Within HISS, Nb3Ru4Ti (I4/mmm) is found to have a volume of 15.1 Å³ per atom.
Within r2SCAN+rVV10, CoCu4In (#216) (biaxially strained by +1.6% in the (001) plane) (remark: doubtful: the average over energy may be far from the value at the Fermi level itself, and can even change the other way) is found to have a density of states within about 0.2 eV of the Fermi energy of 0.828 states/eV per atom.
Within DFT-PBEsol, Ta2Nb3Hg (#65) is found to have a frequency of the lowest Γ-point optical mode (negative values denote imaginary frequencies) of 75.91 cm⁻¹.
Within DFT-r2SCAN, Co4CuSe8 (F-43m) (-0.5% biaxial strain in the (111) plane) is found to have a volume of 18.5 Å³ per atom.
Zr3TiO8 (#215) (external pressure of 7.5 GPa) was studied in DD-r2SCANH, where its computed direct band gap equals 5.650 eV.
Hf4GaGeB2 (#187) was studied in DFT (LDA), where its computed electronic band gap equals 0.00 eV.
Within vdW-DF-cx, HgZn4S3Se2 (#44) (biaxially strained by -1.2% in the (100) plane) is found to have a computed direct band gap of 1.113 eV.
WTeO6 (#191) was studied in DFT-r2SCAN (remark: doubtful), where its hole conductivity effective mass (directional harmonic mean) equals 1.607 m_e.
BScN2 (#164) was studied in r2SCAN+rVV10, where its ρ equals 2.909 g/cm^3, its avg. NN distance rNN equals 1.507 Å, its unit-cell parameter a equals 3.983 Å, its c lattice constant equals 6.964 Å and its mean bond length between the B site and its 5 nearest neighbours equals 1.953 Å.
Be3HgS4 (#215) was studied in DFT-PBEsol, where its elastic stiffness c44 equals 48.37 GPa, its Poisson's ratio (Voigt–Reuss–Hill average) equals 0.299, its polycrystalline P-wave velocity equals 5.607 km/s, its polycrystalline transverse sound velocity equals 3.003 km/s and its θD from elastic constants equals 390.7 K.
Within GLLB-SC, baddeleyite TiO2 (uniaxial [010] strain of +3%, laterally clamped) (remark: doubtful) is found to have an electron effective mass m* of 2.08 m_e. In experiments on unstrained TiO2 (anatase, I41/amd), the electron mass is 1 m_e (single crystal).
ZrTiSi2Se2 (#99) was studied in PET-MAD-S 1.6 (machine-learned potential) (remark: without LO-TO splitting), where its highest Γ-point phonon frequency equals 340 cm⁻¹.